| Formula | Case | Theory | Result |
|---|---|---|---|
| first transition state in the aqueous cleavage of the B-O bond of B(OH)2-OB(OH)2 (a cluster model of B2O3) by acid hydrolysis with H3O⁺ | 3 further explicit waters, etchant at 1 mol/L, associative path; at this point: B-O forms | ωB97M-V/SMD//B3LYP-D4 | B-O Wiberg bond order (bond to the leaving group) 0.86; intrinsic atomic orbital charge on the central B 0.94 e; intrinsic atomic orbital charge on the leaving O -0.72 e; B-O Wiberg bond order (forming bond) 0.29 |
| first transition state in the aqueous cleavage of the B-O bond of B(OH)2-OSi(OH)3 (a cluster model of borosilicate glass) by water (helped by NH4⁺) | 3 further explicit waters, etchant at 1 mol/L, associative path; at this point: B-O forms | ωB97M-V/SMD//B3LYP-D4 | B-O Wiberg bond order (bond to the leaving group) 0.90; intrinsic atomic orbital charge on the central B 0.93 e; intrinsic atomic orbital charge on the leaving O -0.88 e; B-O Wiberg bond order (forming bond) 0.27 |
| third transition state in the aqueous cleavage of the B-O bond of BF2-OSi(OH)3 (a cluster model of borosilicate glass) by water | 3 further explicit waters, in pure water, associative path; at this point: B-O breaks | ωB97M-V/SMD//B3LYP-D4 | B-O Wiberg bond order (bond to the leaving group) 0.19; intrinsic atomic orbital charge on the central B 1.09 e; intrinsic atomic orbital charge on the leaving O -0.88 e |
| second transition state in the aqueous cleavage of the B-O bond of B(OH)2-OSi(OH)3 (a cluster model of borosilicate glass) by water (helped by H2PO4⁻) | 3 further explicit waters, etchant at 1 mol/L, associative path; at this point: H transfer | ωB97M-V/SMD//B3LYP-D4 | B-O Wiberg bond order (bond to the leaving group) 0.81; intrinsic atomic orbital charge on the central B 0.89 e; intrinsic atomic orbital charge on the leaving O -0.90 e |